GeSi6C (Amm2, #38), +0.75% strain applied along the [001] axis
functional: optB88-vdW
density of states within about 0.2 eV of the Fermi energy: 0.074 states/eV per atom

Sc2AgZn intermetallic (Pmma, #51), (001)-plane biaxial strain: +1.5%
functional: r²SCAN
density of states within about 0.2 eV of the Fermi energy: 0.739 states/eV per atom
strain energy per atom: 4.296 meV atom⁻¹
average in-plane normal stress (+ tensile, − compressive): 2.316 GPa

alpha-TiAu, (001)-plane biaxial strain: -2%
functional: GGA-PBEsol
density of states within about 0.2 eV of the Fermi energy: 0.488 states/eV per atom
mean magnitude of the group velocity on the Fermi surface: 4.228 10⁵ m/s
average in-plane normal stress (+ tensile, − compressive): -3.397 GPa

Sn6NO (R-3, #148), in the V6NO lattice
functional: GGA-PBEsol
density of states within about 0.2 eV of the Fermi energy: 0.482 states/eV per atom

SrGa6 (P4/mmm)
functional: r²SCAN
density of states within about 0.2 eV of the Fermi energy: 0.306 states/eV per atom

Co2NiCu5 intermetallic (C2/m, #12)
functional: r²SCAN
density of states within about 0.2 eV of the Fermi energy: 0.570 states/eV per atom
spin polarization near EF: -48.50 %
maximum site-projected spin moment: 1.914 μB

Hf2NiRh (P4/mmm)
functional: r2SCAN-L
density of states within about 0.2 eV of the Fermi energy: 0.950 states/eV per atom

Hg2Cd2STe3 (Pmmm, #47)
functional: MS2
density of states within about 0.2 eV of the Fermi energy: 0.337 states/eV per atom

TiSTe (R-3m, #166)
functional: OFR2
density of states within about 0.2 eV of the Fermi energy: 0.427 states/eV per atom

rhenium(VI) fluoride (R-3, #148), under 4 GPa
functional: PBEsol+SOC
remark: doubtful: the result may owe much to the strain of another method's geometry
density of states within about 0.2 eV of the Fermi energy: 0.825 states/eV per atom

calcium lanthanum iridium arsenide (CaLaIr4As4) (P4/mmm, #123), (001)-plane biaxial strain: +1.5%
functional: EV93
density of states within about 0.2 eV of the Fermi energy: 0.516 states/eV per atom

BeHg3STe3 (R3m)
functional: r²SCAN
density of states within about 0.2 eV of the Fermi energy: 0.044 states/eV per atom